Simulation summary

L12 UTl3, yttrium on the uranium site, 1/8 substitution by LDA -> density of states within about 0.4 eV of the Fermi level 1.624 states/eV per atom, spin polarisation near the Fermi level 7.23 %, net spin moment of the cell 3.231 μB, largest spin moment on one atom 2.483 μB
La4AgGa (space group #124) by r2SCAN+D3(BJ)-ATM+SOC -> density of states within about 0.4 eV of the Fermi level 1.184 states/eV per atom
HfPd5Cu2 (space group #12), neutral palladium vacancy (next to 4 Hf and 8 Pd), 32-atom supercell by r2SCAN -> density of states within about 0.4 eV of the Fermi level 0.288 states/eV per atom
Ti2W3N5 (space group #187) by LDA -> density of states within about 0.4 eV of the Fermi level 0.323 states/eV per atom
Mg6In8Ga (space group #148), neutral indium vacancy (next to 1 Ga, 7 In and 5 Mg), 30-atom supercell by LDA -> density of states within about 0.4 eV of the Fermi level 0.413 states/eV per atom
Cu3Sn (space group #194), platinum on the tin site, 1/6 substitution by rMS-RPBEl -> density of states within about 0.4 eV of the Fermi level 0.310 states/eV per atom
In7Te (space group #225), neutral interstitial indium, 32-atom supercell by PBEsol -> density of states within about 0.4 eV of the Fermi level 0.435 states/eV per atom
TiZr2TaSe8 (space group #12), tellurium on the selenium site (site 1 of 4), 1/16 substitution by HSE12 -> density of states within about 0.4 eV of the Fermi level 0.249 states/eV per atom
NbNi5 (space group F-43m) by SG4 -> density of states within about 0.4 eV of the Fermi level 0.985 states/eV per atom
Sr2AuGe3 (space group #69), zinc on the gold site, 1/4 substitution by HISS -> density of states within about 0.4 eV of the Fermi level 0.187 states/eV per atom
CaRuGa2 (space group #62) by r2SCAN -> density of states within about 0.4 eV of the Fermi level 0.472 states/eV per atom
Hf6CoSe2 (space group #157) by HSE12 -> density of states within about 0.4 eV of the Fermi level 0.394 states/eV per atom